DFT results

## dissociation of adsorbed AlHBr$_{2}$ into adsorbed AlBr$_{2}$ and H on W(110)
rev-vdW-DF2 results
remark: this method puts whole depositions too far uphill; a bond is so stretched that an adsorbate may be little more than its pieces
reaction energy (each species adsorbed separately): -0.41 eV

## reaction BC* → B* + C* on Si-terminated PtSi(011) (axes b < a < c)
RPBE//rev-vdW-DF2 results
remark: not checked against measurements; the surface itself rearranges
reaction energy (each species adsorbed separately): 1.23 eV

## Mo(110) (clean surface), reaction HBpin → B(pin)* + H* (HBpin = pinacolborane), lateral cell area: 1.12 nm²
RPBE//r²SCAN+rVV10 results
remark: not checked against measurements
reaction energy (from the separated reactants to the adsorbed products): -0.54 eV

## dissociation of adsorbed SiBr$_{2}$I into SiBrI* and Br* on Si-terminated TaSi$_{2}$(10$\bar{1}$2)
rev-vdW-DF2 results
remark: not checked against measurements
reaction energy (each species adsorbed separately): -0.26 eV